Simulation summary

Within r2SCAN, MnP-type nickel monosilicide (300 K) (remark: metallic, and in good metals electrons carry most of the heat; the lattice part leaves out scattering by electrons, so may be too high) is found to have a Wiedemann–Franz electronic thermal conductivity at room temperature of 79 W/m-K, a lattice contribution to the thermal conductivity parallel to a of 12 W/m-K, a κL,b of 11 W/m-K and a κL,c of 12 W/m-K.
Pd3B [Pnma] (at 300 K) was studied in r2SCAN (remark: metallic, and in good metals electrons carry most of the heat; the lattice part leaves out scattering by electrons, so may be too high), where its Wiedemann–Franz electronic thermal conductivity at room temperature equals 50 W/m-K, its lattice component of thermal conductivity (κl) equals 3.4 W/m-K, its isotopically pure κph equals 3.4 W/m-K, its κ_lat (grain size 100 nm) equals 2.8 W/m-K, its lattice contribution to the thermal diffusivity equals 1.1 mm²/s, its constant-volume heat capacity equals 2.94 MJ/(m³ K) and its anharmonic phonon linewidth as a percentage of phonon frequency (weighted by heat capacity) equals 3.9.
Experimentally, Nb3B2 (P4/mbm) has a thermal conductivity of 12 W/(m K) (300 K). Nb3B2 [P4/mbm] (at 300 K) was studied in r2SCAN (remark: metallic, and in good metals electrons carry most of the heat; the lattice part leaves out scattering by electrons, so may be too high), where its Wiedemann–Franz electronic thermal conductivity at room temperature equals 83 W/m-K, its lattice component of thermal conductivity (κl) equals 150 W/m-K, its isotopically pure κph equals 150 W/m-K, its κ_lat (grain size 100 nm) equals 43 W/m-K, its lattice contribution to the thermal diffusivity equals 58 mm²/s, its constant-volume heat capacity equals 2.56 MJ/(m³ K) and its anharmonic phonon linewidth as a percentage of phonon frequency (weighted by heat capacity) equals 0.15.
Within r2SCAN, AlZr3C2 MAX phase (300 K) (remark: metallic, and in good metals electrons carry most of the heat; the lattice part leaves out scattering by electrons, so may be too high) is found to have a Wiedemann–Franz electronic thermal conductivity at room temperature of 23 W/m-K, a lattice contribution to the thermal conductivity parallel to a of 10 W/m-K, a κL,b of 10 W/m-K and a κL,c of 5.5 W/m-K.
As measured, HfSi2 (Cmcm) has a thermal conductivity of 18 W/(m K) (298 K). Within r2SCAN, C49 hafnium disilicide (300 K) (remark: metallic, and in good metals electrons carry most of the heat; the lattice part leaves out scattering by electrons, so may be too high) is found to have a Wiedemann–Franz electronic thermal conductivity at room temperature of 44 W/m-K, a lattice component of thermal conductivity (κl) of 21 W/m-K, an isotopically pure κph of 21 W/m-K, a κ_lat (grain size 100 nm) of 12 W/m-K, a lattice contribution to the thermal diffusivity of 9.3 mm²/s, a constant-volume heat capacity of 2.25 MJ/(m³ K) and an anharmonic phonon linewidth as a percentage of phonon frequency (weighted by heat capacity) of 0.89.
Within r2SCAN, Ti6Ge5 [Ibam, orthorhombic] (300 K) (remark: metallic, and in good metals electrons carry most of the heat; the lattice part leaves out scattering by electrons, so may be too high) is found to have a Wiedemann–Franz electronic thermal conductivity at room temperature of 4.2 W/m-K, an intragrain lattice thermal conductivity along a for a grain size of 100 nm of 4.4 W/m-K, an intragranular κ_lat along the b axis (grain size 100 nm) of 3.4 W/m-K and an intragrain lattice thermal conductivity along c for a grain size of 100 nm of 4.7 W/m-K.
Au4Cr [I4/m, tetragonal] (300 K) was studied in r2SCAN (remark: metallic, and in good metals electrons carry most of the heat; the lattice part leaves out scattering by electrons, so may be too high), where its carrier thermal conductivity LσT at room temperature calculated with PBEsol equals 92 W/m-K, its lattice contribution to the thermal conductivity parallel to a equals 1.8 W/m-K, its κL,b equals 1.8 W/m-K and its κL,c equals 1.7 W/m-K.
Pd7Se4 [P21212, orthorhombic] (300 K) was studied in r2SCAN (remark: metallic, and in good metals electrons carry most of the heat; the lattice part leaves out scattering by electrons, so may be too high), where its Wiedemann–Franz electronic thermal conductivity at room temperature equals 7.9 W/m-K, its intragrain lattice thermal conductivity along a for a grain size of 100 nm equals 1.0 W/m-K, its intragranular κ_lat along the b axis (grain size 100 nm) equals 1.2 W/m-K and its intragrain lattice thermal conductivity along c for a grain size of 100 nm equals 1.5 W/m-K.
In experiments on HfB2 (P6/mmm), the thermal conductivity is 105 W/(m K) (293 K) and the thermal conductivity is 104 W/(m K) (ceramic, 298 K, hot pressed, 95% dense). Within r2SCAN, AlB2-type hafnium diboride (300 K) (remark: metallic, and in good metals electrons carry most of the heat; the lattice part leaves out scattering by electrons, so may be too high) is found to have a Wiedemann–Franz electronic thermal conductivity at room temperature of 140 W/m-K, a lattice contribution to the thermal conductivity parallel to a of 110 W/m-K, a κL,b of 110 W/m-K and a κL,c of 100 W/m-K.
Pt2Ta [Cmcm, orthorhombic] (300 K) was studied in r2SCAN (remark: metallic, and in good metals electrons carry most of the heat; the lattice part leaves out scattering by electrons, so may be too high), where its Wiedemann–Franz electronic thermal conductivity at room temperature equals 32 W/m-K, its lattice contribution to the thermal conductivity parallel to a equals 2.8 W/m-K, its κL,b equals 2.7 W/m-K and its κL,c equals 2.8 W/m-K.
Within r2SCAN, alpha-divanadium carbide (300 K) (remark: metallic, and in good metals electrons carry most of the heat; the lattice part leaves out scattering by electrons, so may be too high) is found to have a Wiedemann–Franz electronic thermal conductivity at room temperature of 15 W/m-K, a lattice component of thermal conductivity (κl) of 52 W/m-K, an isotopically pure κph of 52 W/m-K, a κ_lat (grain size 100 nm) of 27 W/m-K, a lattice contribution to the thermal diffusivity of 19 mm²/s, a constant-volume heat capacity of 2.82 MJ/(m³ K) and an anharmonic phonon linewidth as a percentage of phonon frequency (weighted by heat capacity) of 0.17.
Cu3Pt [Pm-3m, cubic] (300 K) was studied in r2SCAN (remark: metallic, and in good metals electrons carry most of the heat; the lattice part leaves out scattering by electrons, so may be too high), where its Wiedemann–Franz electronic thermal conductivity at room temperature equals 230 W/m-K, its lattice component of thermal conductivity (κl) equals 5.7 W/m-K, its isotopically pure κph equals 5.8 W/m-K, its κ_lat (grain size 100 nm) equals 4.3 W/m-K, its lattice contribution to the thermal diffusivity equals 1.8 mm²/s, its constant-volume heat capacity equals 3.15 MJ/(m³ K) and its anharmonic phonon linewidth as a percentage of phonon frequency (weighted by heat capacity) equals 2.1.